{"compound": "CsTlF3", "space_group": "No. 225", "system": "+1.6% equibiaxial strain in (110), other strain components zero", "method": "DFT (PBEsol)", "strain energy Es [meV per atom]": 2.645, "average in-plane stress (σxx + σyy)/2 (tensile > 0) [GPa]": 1.140}
{"compound": "ordered In0.5Ga0.5N", "space_group": "No. 31", "system": "(001) in-plane biaxial strain of +2%", "method": "PET-OMat-S (machine-learned potential)", "strain energy Es [meV per atom]": 9.944, "average in-plane stress (σxx + σyy)/2 (tensile > 0) [GPa]": 5.575}
{"compound": "cubic GeTe", "space_group": "Fm-3m", "system": "+1.5% biaxial strain in the (001) plane", "method": "MACE-MPA-0 (machine-learned potential)", "strain energy Es [meV per atom]": 5.239, "average in-plane stress (σxx + σyy)/2 (tensile > 0) [GPa]": 1.989}
{"compound": "Zr6NiZn", "space_group": "Pm-3", "system": "-0.8% uniaxial strain along [111]", "method": "PET-MAD-S 1.6 (machine-learned potential)", "strain energy Es [meV per atom]": 0.324, "uniaxial stress σ (positive in tension) [GPa]": -0.676}
{"compound": "ordered Hf0.5Ti0.5C", "space_group": "No. 12", "system": "(100) in-plane biaxial strain of +1.2%", "method": "PET-OMAD-S (machine-learned potential)", "strain energy Es [meV per atom]": 4.592, "average in-plane stress (σxx + σyy)/2 (tensile > 0) [GPa]": 5.406}
{"compound": "GeSi2N4", "space_group": "Pm", "system": "+1.5% uniaxial strain along [100]", "method": "DFT (PBE)", "strain energy Es [meV per atom]": 2.066, "uniaxial stress σ (positive in tension) [GPa]": 4.039}
{"compound": "Sn3Ge4Si5", "space_group": "P3m1", "system": "-1.5% biaxial strain in the (0001) plane", "method": "GFN1-xTB (tight binding)", "strain energy Es [meV per atom]": 4.165, "average in-plane stress (σxx + σyy)/2 (tensile > 0) [GPa]": -1.679}
{"compound": "δ-WN", "system": "+2.4% equibiaxial strain in (0001), other strain components zero", "method": "PET-MAD-S 1.6 (machine-learned potential)", "strain energy Es [meV per atom]": 25.17, "average in-plane stress (σxx + σyy)/2 (tensile > 0) [GPa]": 15.47}
{"compound": "ordered Sc0.5In0.5N", "space_group": "No. 123", "system": "uniaxial [110] strain of -3%, laterally clamped", "method": "PW91", "strain energy Es [meV per atom]": 12.42, "uniaxial stress σ (positive in tension) [GPa]": -11.05}
{"compound": "Sr2ScReO6", "space_group": "Fm-3m", "system": "+2.25% biaxial strain in the (001) plane", "method": "SevenNet-l3i5 (machine-learned potential)", "strain energy Es [meV per atom]": 12.01, "average in-plane stress (σxx + σyy)/2 (tensile > 0) [GPa]": 6.247}
{"compound": "BaCrSb2", "space_group": "No. 139", "system": "uniaxial strain ∥ [001]: -1.5%", "method": "SevenNet-0 (machine-learned potential)", "strain energy Es [meV per atom]": 0.698, "uniaxial stress σ (positive in tension) [GPa]": -0.506}
{"compound": "Se", "space_group": "P3121", "system": "-2.25% biaxial strain in the (0001) plane, other dimensions held", "method": "PBE+D3", "strain energy Es [meV per atom]": 4.530, "average in-plane stress (σxx + σyy)/2 (tensile > 0) [GPa]": -0.930}
{"compound": "GeSi5", "space_group": "No. 12", "system": "(100) in-plane biaxial strain of +2.4%", "method": "GFN1-xTB (tight binding)", "strain energy Es [meV per atom]": 10.84, "average in-plane stress (σxx + σyy)/2 (tensile > 0) [GPa]": 3.119}
{"compound": "ordered YTa0.5Nb0.5O4", "space_group": "No. 5", "system": "(010) in-plane biaxial strain of +0.75%", "method": "MACE-MPA-0 (machine-learned potential)", "strain energy Es [meV per atom]": 1.363, "average in-plane stress (σxx + σyy)/2 (tensile > 0) [GPa]": 2.261}
{"compound": "CuCd", "space_group": "Pm-3m", "system": "+1.5% biaxial strain in the (001) plane", "method": "r2SCAN meta-GGA", "remark": "doubtful", "strain energy Es [meV per atom]": 1.852}
{"compound": "GeSi5C5Sn", "space_group": "No. 6", "system": "(001) in-plane biaxial strain of -1%", "method": "PET-MAD-S 1.6 (machine-learned potential)", "strain energy Es [meV per atom]": 3.008, "average in-plane stress (σxx + σyy)/2 (tensile > 0) [GPa]": -3.840}